DFT results

Task: estimate the r2SCAN+rVV10 result for orthorhombic Cs2NiI4 [#63].
Answer: net magnetization 0.0 μB per atom

Q: What does r2SCAN give for GeS2 [I-42d]?
A: The D_calc is 3.12 g/cc, the energy above the lowest-energy combination of other phases is 7 meV/atom and the atomisation energy per atom is 3.66 eV atom⁻¹.
Measurements on GeS2 (orthorhombic, Fdd2) find a density of 3.01 g/cm³ (298 K). Measurements on GeS2 (phase not stated) find a cohesive energy of 3.63 eV per atom (heats of formation).

Q: What does r2SCAN+rVV10 give for orthorhombic Cs2MgHfTe4 [#21]?
A: The net magnetization is 0.0 μB per atom.

Task: estimate the HSE06 result for tetragonal ZnBe3Se4 [#121].
Answer: calculated E_g^dir 3.53 eV, D_calc 4.60 g/cc and energy above the lowest-energy combination of other phases 19 meV/atom